Simulation summary

a Si dangling bond (backed by one Ge, one O and one Si) near the interface of HfO$_{2}$/SiO$_{2}$ on Si$_{0.75}$Ge$_{0.25}$(001) strained to Si (0.6 Å into the Si0.75Ge0.25 from interface 1, the upper (001) face of Si0.75Ge0.25 against SiO2, total charge -1, reaction: Si-H + H in a bond of the channel → bare Si + H2) was studied in HISS (remark: one path at one site in one model; the bonds that change differ from those named; an end point may not be fully relaxed; more than one step, with one saddle converged; the same calculation in HSE06 missed its lab check), where its forward barrier equals 0.22 eV and its reverse barrier equals 1.25 eV. a Si dangling bond (backed by two Si and one O) near the interface of HfSiO4 on Si(001) (0.6 Å into the Si from interface 2, the lower (001) face of Si against HfSiO4, total charge 0, reaction: Si-H → bare Si + H in a nearby bond) was studied in r2SCAN meta-GGA (remark: one path at one site in one model; the same calculation in HSE06 missed its lab check), where its forward barrier equals 2.68 eV. regular O atom near the a-SiO$_{2}$/a-InGaZnO$_{4}$ interface (4.3 Å into the amorphous InGaZnO4 from interface 2, total charge +1, reaction: O-H → H on another O, sought towards the channel's middle) was studied in HSE06 hybrid DFT (remark: one path at one site in one model; not checked against measurements), where its forward barrier equals 0.38 eV. Within HISS, a Ga dangling bond (backed by three N) near the interface of Si3N4 on the polar faces of Al0.25Ga0.75N (0.6 Å into the Al0.25Ga0.75N from interface 1, the metal face, (0001), of Al0.25Ga0.75N against Si3N4, total charge +1, reaction: Ga-H + H on an anion → bare Ga + H2) (remark: one path at one site in one model; not checked against measurements) is found to have a forward barrier of 1.45 eV, a reverse barrier of 0.50 eV and a reaction energy (final less initial state) of 0.96 eV. Within HISS, silicon dangling bond with two N neighbors and one O neighbor, near the interface between Si(001) and Si$_{2}$N$_{2}$O (3.4 Å into the amorphous Si2N2O from interface 2, total charge 0, reaction: Si-H + H′2 → Si-H′ + HH′) (remark: one path at one site in one model; not checked against measurements) is found to have a forward barrier of 2.61 eV, a reverse barrier of 2.61 eV and a reaction energy (final less initial state) of 0.00 eV. Within r²SCAN+rVV10, regular bond between two silicon atoms near the Si(001)/SiO$_{2}$ interface (0.2 Å into the amorphous SiO2 from interface 2, total charge 0, reaction: Si-Si + HCl → Si-Cl + H-Si) (remark: one path at one site in one model; an end point may not be fully relaxed; more than one step, with one saddle converged; not checked against measurements) is found to have a forward barrier of 2.62 eV. a regular O atom near the interface of amorphous Al2O3 on β-Ga2O3(-201) (5.4 Å into the amorphous Al2O3 from interface 2, total charge +1, reaction: O-H → H on another O, sought towards the channel's middle) was studied in HISS (remark: one path at one site in one model; the reactants have a lower arrangement; not checked against measurements), where its forward barrier equals 0.70 eV. V_O near the a-ZrO$_{2}$/a-SiO$_{2}$ interface (1.2 Å into the amorphous ZrO2 from interface 1, total charge +1, reaction: H in the O vacancy → the vacancy + H on a nearby anion) was studied in HISS (remark: one path at one site in one model; an end point may not be fully relaxed; more than one step, with one saddle converged; not checked against measurements), where its forward barrier equals 2.84 eV. Within HSE06 hybrid DFT, missing O atom near the interface of an Al$_{2}$O$_{3}$ film on GaN(0001) (2.7 Å into the amorphous Al2O3 from interface 1, the Ga face, (0001), of GaN against Al2O3, total charge 0, reaction: the O vacancy + H2 → 2 H on its cations) (remark: one path at one site in one model; the reactants have a lower arrangement; not checked against measurements) is found to have a forward barrier of 0.21 eV and a reaction energy (final less initial state) of -1.48 eV. Within HSE06 hybrid DFT, a Si dangling bond (backed by two Si and one Ge, a model of the Pb1 centre) near the interface of SiO$_{2}$ on Si$_{0.75}$Ge$_{0.25}$(001) with the in-plane lattice parameter of the Si$_{0.75}$Ge$_{0.25}$ fixed to that of Si (1.0 Å into the Si0.75Ge0.25 from interface 1, total charge +1, reaction: Si-H + H on an anion → bare Si + H2) (remark: one path at one site in one model; the H2 is bound to the site; the reactants have a lower arrangement; this method missed its lab check) is found to have a forward barrier of 0.31 eV and a reaction energy (final less initial state) of 0.19 eV. a regular Al-O bond near the interface of amorphous Al2O3 on amorphous SiO2 (0.6 Å into the amorphous Al2O3 from interface 1, total charge 0, reaction: Al-O + H2O → Al-OH + H-O) was studied in r²SCAN+rVV10 (remark: one path at one site in one model; the bonds that change differ from those named; an end point may not be fully relaxed; more than one step, with one saddle converged; not checked against measurements), where its forward barrier equals 1.17 eV. Within RPBE, O vacancy close to the Si(001)/Si$_{4}$O$_{5}$N$_{2}$ interface (4.7 Å into the amorphous Si4O5N2 from interface 1, total charge 0, reaction: among the atoms of Si-Si + H2O, a step that breaks O-H and forms Si-H) (remark: one path at one site in one model; a more direct path may be much lower; may include a change elsewhere in the stack; not checked against measurements) is found to have a forward barrier of 0.31 eV and a reverse barrier of 3.08 eV. regular Al-O bond near the a-Al$_{2}$O$_{3}$/a-InGaZn$_{4}$O$_{7}$ interface (1.3 Å into the amorphous Al2O3 from interface 2, total charge 0, reaction: Al-O + H2 → Al-H + H-O) was studied in HISS (remark: one path at one site in one model; more than one step, with one saddle converged; not checked against measurements), where its forward barrier equals 2.44 eV and its reverse barrier equals 0.41 eV. regular In-O bond near the a-HfO$_{2}$/a-InGaZn$_{4}$O$_{7}$ interface (0.7 Å into the amorphous InGaZn4O7 from interface 2, total charge 0, reaction: among the atoms of In-O + HF, a step that breaks Ga-F, Zn-O, Zn-O, Zn-O, O-Hf, Hf-O, Hf-O and O-H and forms Zn-F, Zn-O, Zn-O, O-Hf, O-Hf, Hf-O, Hf-O and O-H) was studied in r²SCAN+rVV10 (remark: one path at one site in one model; a more direct path may be much lower; an end point may not be fully relaxed; may include a change elsewhere in the stack; more than one step, with one saddle converged; not checked against measurements), where its forward barrier equals 1.10 eV and its reverse barrier equals 0.92 eV. Si dangling-bond defect of the Si_2O≡Si type near the interface of Al$_{2}$O$_{3}$ on Si(001) (0.6 Å into the Si from interface 2, the lower (001) face of Si against Al2O3, total charge +1, reaction: Si-H + H on an anion → bare Si + H2) was studied in HSE06 hybrid DFT (remark: one path at one site in one model; the reactants have a lower arrangement; this method missed its lab check), where its forward barrier equals 0.41 eV and its reaction energy (final less initial state) equals 0.13 eV. V_O near the a-HfO$_{2}$/a-InGaZnO$_{4}$ interface (2.6 Å into the amorphous InGaZnO4 from interface 2, total charge +2, reaction: H in the O vacancy + H on a nearby anion → the vacancy + H2) was studied in HISS (remark: one path at one site in one model; the H2 is bound to the site; a doubtful saddle; no saddle lies above both ends; not checked against measurements), where its forward barrier equals 1.75 eV.